Simulation summary

HSE06 gives missing O atom near the interface of amorphous HfO₂ with amorphous Al₂O₃ (z = 3.0 Å into a-HfO₂ (z = 0 at interface 2), bonding neighbors: 2 Hf) (remark: one site in one model; a lower structure may be missing; this method missed its lab check) a vertical transition level relative to the a-HfO₂ valence band maximum, q = +2 → +1 of 5.02 eV, a Franck-Condon relaxation energy in charge state +1 after the vertical transition from +2 of 1.19 eV, a vertical transition level relative to the a-HfO₂ valence band maximum, q = +1 → +2 of 2.48 eV, a Franck-Condon relaxation energy in charge state +2 after the vertical transition from +1 of 1.34 eV and a ΔQ between the relaxed geometries of charge states +2 and +1 of 6.2 amu^½ Å.